Within a collision-limit estimate on r²SCAN-D4//PBE0-D3(BJ), the gas-phase reaction GeCl3(OEt) → GeCl3 + OEt (remark: not checked against measurements) is found to have a log10 of an upper bound on the high-pressure rate constant in s⁻¹ (200 °C) of -16.1, a log10 of an upper bound on the high-pressure rate constant in s⁻¹ (300 °C) of -9.8 and a log10 of an upper bound on the high-pressure rate constant in s⁻¹ (400 °C) of -5.4.

the gas-phase reaction Hf(MeCp)Et3 → Hf(MeCp)Et2 + Et was studied in a collision-limit estimate on r²SCAN-D4//PBE0-D3(BJ) (remark: not checked against measurements), where its log10 of an upper bound on the high-pressure rate constant in s⁻¹ (200 °C) equals -10.7, its log10 of an upper bound on the high-pressure rate constant in s⁻¹ (300 °C) equals -5.4 and its log10 of an upper bound on the high-pressure rate constant in s⁻¹ (400 °C) equals -1.6.

the gas-phase reaction LaCl3(NH2Me) → LaCl3 + MeNH2 was studied in a collision-limit estimate on CCSD(T)//PBE0-D3(BJ) (remark: not checked against measurements), where its log10 of an upper bound on the high-pressure rate constant in s⁻¹ (200 °C) equals 3.4, its log10 of an upper bound on the high-pressure rate constant in s⁻¹ (300 °C) equals 6.0 and its log10 of an upper bound on the high-pressure rate constant in s⁻¹ (400 °C) equals 7.8.

Within a collision-limit estimate on CCSD(T)//PBE0-D3(BJ), the gas-phase reaction InCl(NH2)2 → InCl(NH2) + NH2 (remark: not checked against measurements) is found to have a log10 of an upper bound on the high-pressure rate constant in s⁻¹ (200 °C) of -14.0, a log10 of an upper bound on the high-pressure rate constant in s⁻¹ (300 °C) of -8.4 and a log10 of an upper bound on the high-pressure rate constant in s⁻¹ (400 °C) of -4.4.

Within a collision-limit estimate on PBE0-D3(BJ), the gas-phase reaction SnCl3(OCH2CF3) → SnCl3 + OCH2CF3 (remark: not checked against measurements) is found to have a log10 of an upper bound on the high-pressure rate constant in s⁻¹ (200 °C) of -11.5, a log10 of an upper bound on the high-pressure rate constant in s⁻¹ (300 °C) of -6.0 and a log10 of an upper bound on the high-pressure rate constant in s⁻¹ (400 °C) of -2.1.

the gas-phase reaction SiH3(NEt2) → SiH2(NEt2) + H was studied in a collision-limit estimate on ωB97M-V//PBE0-D3(BJ) (remark: not checked against measurements), where its log10 of an upper bound on the high-pressure rate constant in s⁻¹ (200 °C) equals -24.5, its log10 of an upper bound on the high-pressure rate constant in s⁻¹ (300 °C) equals -17.3 and its log10 of an upper bound on the high-pressure rate constant in s⁻¹ (400 °C) equals -12.2.

Within a collision-limit estimate on ωB97M-V//PBE0-D3(BJ), the gas-phase reaction AlCl2(NEtMe) → AlCl(NEtMe) + Cl (remark: not checked against measurements) is found to have a log10 of an upper bound on the high-pressure rate constant in s⁻¹ (200 °C) of -39.1, a log10 of an upper bound on the high-pressure rate constant in s⁻¹ (300 °C) of -29.3 and a log10 of an upper bound on the high-pressure rate constant in s⁻¹ (400 °C) of -22.5.

Within a collision-limit estimate on PBE0-D3(BJ), the gas-phase reaction GaCl2(NMe2) → GaCl(NMe2) + Cl (remark: not checked against measurements) is found to have a log10 of an upper bound on the high-pressure rate constant in s⁻¹ (200 °C) of -28.8, a log10 of an upper bound on the high-pressure rate constant in s⁻¹ (300 °C) of -20.8 and a log10 of an upper bound on the high-pressure rate constant in s⁻¹ (400 °C) of -15.2.

the gas-phase reaction SnCl3(NHMe) → SnCl3 + NHMe was studied in a collision-limit estimate on CCSD(T)//PBE0-D3(BJ) (remark: not checked against measurements), where its log10 of an upper bound on the high-pressure rate constant in s⁻¹ (200 °C) equals -11.7, its log10 of an upper bound on the high-pressure rate constant in s⁻¹ (300 °C) equals -6.4 and its log10 of an upper bound on the high-pressure rate constant in s⁻¹ (400 °C) equals -2.7.

Within a collision-limit estimate on r²SCAN-D4//PBE0-D3(BJ), the gas-phase reaction YCp2(hmds) → YCp2 + hmds (hmds: bis(trimethylsilyl)amido) (remark: not checked against measurements) is found to have a log10 of an upper bound on the high-pressure rate constant in s⁻¹ (200 °C) of -27.6, a log10 of an upper bound on the high-pressure rate constant in s⁻¹ (300 °C) of -19.0 and a log10 of an upper bound on the high-pressure rate constant in s⁻¹ (400 °C) of -12.9.

Within a collision-limit estimate on ωB97M-V//PBE0-D3(BJ), the gas-phase reaction Zr(CH2Ph)(NMe2)3 → Zr(NMe2)3 + CH2Ph (remark: not checked against measurements) is found to have a log10 of an upper bound on the high-pressure rate constant in s⁻¹ (200 °C) of -11.4, a log10 of an upper bound on the high-pressure rate constant in s⁻¹ (300 °C) of -5.9 and a log10 of an upper bound on the high-pressure rate constant in s⁻¹ (400 °C) of -2.1.

Within a collision-limit estimate on PBE0-D3(BJ), the gas-phase reaction SiCl2(NCMe) → SiCl2 + MeCN (NCMe: acetonitrile) (remark: not checked against measurements) is found to have a log10 of an upper bound on the high-pressure rate constant in s⁻¹ (200 °C) of 11.6 and a log10 of an upper bound on the high-pressure rate constant in s⁻¹ (300 °C) of 12.6.

the gas-phase reaction Y(mmp)3 → Y(mmp)2 + mmp (mmp: 1-methoxy-2-methyl-2-propoxo) was studied in a collision-limit estimate on PBE0-D3(BJ) (remark: not checked against measurements; the functionals disagree widely), where its log10 of an upper bound on the high-pressure rate constant in s⁻¹ (200 °C) equals -36.0, its log10 of an upper bound on the high-pressure rate constant in s⁻¹ (300 °C) equals -26.0 and its log10 of an upper bound on the high-pressure rate constant in s⁻¹ (400 °C) equals -19.0.

the gas-phase reaction ZnCl(NMe2) → Zn(NMe2) + Cl was studied in a collision-limit estimate on ωB97M-V//PBE0-D3(BJ) (remark: not checked against measurements), where its log10 of an upper bound on the high-pressure rate constant in s⁻¹ (200 °C) equals -32.6, its log10 of an upper bound on the high-pressure rate constant in s⁻¹ (300 °C) equals -23.9 and its log10 of an upper bound on the high-pressure rate constant in s⁻¹ (400 °C) equals -17.8.

the gas-phase reaction AlH2(NMe2) → AlH(NMe2) + H was studied in a collision-limit estimate on ωB97M-V//PBE0-D3(BJ) (remark: not checked against measurements), where its log10 of an upper bound on the high-pressure rate constant in s⁻¹ (200 °C) equals -23.6, its log10 of an upper bound on the high-pressure rate constant in s⁻¹ (300 °C) equals -16.5 and its log10 of an upper bound on the high-pressure rate constant in s⁻¹ (400 °C) equals -11.6.

Within a collision-limit estimate on ωB97M-V//PBE0-D3(BJ), the gas-phase reaction Hf(iBu)4 → Hf(iBu)3 + iBu (remark: not checked against measurements) is found to have a log10 of an upper bound on the high-pressure rate constant in s⁻¹ (200 °C) of -16.2, a log10 of an upper bound on the high-pressure rate constant in s⁻¹ (300 °C) of -9.7 and a log10 of an upper bound on the high-pressure rate constant in s⁻¹ (400 °C) of -5.1.